Simulation summary

Crystal  Space group  System  measured  Method  Calculated VBM–CBM gap [eV]
Ti2VReS8  Imm2  -  -  r²SCAN+D3(BJ)  0.0
LuZn2SbO6  C2/m  -  -  PBE0  4.2
hafnium zirconium sulfide (HfZr3S8)  C2/m  [010]–[100] shear strain: +1.8%  -  r²SCAN+D3(BJ)  1.2
Ti-Au-Al compound TiAuAl  P63/mmc  under biaxial strain of -0.75% in the (10-10) plane  -  HSE06  0.0
Ir2PtCoGe2Si6  Pm  -3% (001) biaxial strain, out-of-plane dimension fixed  -  HISS+SOC  0.0
Nb5Ni  Cmmm  -  -  PBEsol  0.0
In2PSb  P-4m2  -  -  r²SCAN+SOC  0.0
La2S2HF  Ama2  -  -  r²SCAN+SOC  2.6
ZrAgCu2LiSe4  P-42m  [001]–[100] shear strain: +3%  -  HSE06  2.4
Pt-Zn-Pb compound Pt2ZnPb2  P-3m1  -  -  r²SCAN  0.0
cadmium lead oxide (Cd2PbO4)  Pbam  -  Cd2PbO4 (amorphous): optical gap = 1.8 eV  MN12-SX  1.3
manganese ruthenium bromide (MnRuBr6)  C2/m  under biaxial strain of -1.6% in the (010) plane  -  LDA  0.0
copper gold aluminum selenide (CuAuAl2Se4)  I-4  2 GPa  -  GW (G0W0@r²SCAN)  1.6
Nb-In-Ga compound Nb6InGa  Pm-3  +2.4% [111] uniaxial strain  -  MS2  0.0
In4S4SeTe  C2/m  -  -  HSE06  0.0
niobium vanadium germanide (NbV2Ge)  Ama2  -  -  r²SCAN+D3(BJ)  0.0
Zn3BeSe2Te2  Pmm2  -  -  HSE06  2.3
Pb2ZrO2Se2  I4/mmm  -  -  r²SCAN  1.5
Ni-Al-Cu compound NiAl2Cu3  Pmmm  -  -  PBEsol  0.0
Ru4Zr2NbGe2Si2  Immm  -  -  PBEsol  0.0
lead sulfide (Pb2S3)  P21/c  1 GPa  -  HSE06  0.4
Cd2SeTe  -  freestanding sheet  -  sX-LDA  0.0
CClN  R3m  -  -  HISS+SOC  8.1
barium copper osmium oxide (Ba2CuOsO6)  I4/m  -  -  r²SCAN  0.0
Ta-W compound Ta7W  Cmmm  uniaxially strained by +2% along [100], zero transverse strain  -  r²SCAN  0.0
B4P3As  I-42m  -1% [001] uniaxial strain  -  GLLB-SC  1.5
scandium ruthenium selenide (Sc6RuSe2)  P-62m  6 GPa  -  PBEsol  0.0
zirconium copper germanide (ZrCuGe)  I4/mmm  -  -  OFR2  0.0
iridium molybdenum oxide (IrMoO5)  Pmma  -  -  revTPSS  0.0
GaBP2  Aem2  -  -  PBE0  1.2
V-Mo-Ir compound V4Mo3Ir2  P-3m1  8 GPa  -  LAK  0.0
Mg2CuInSe4  P1  P1 order with 50% unlike pairs  -  HSE06  1.1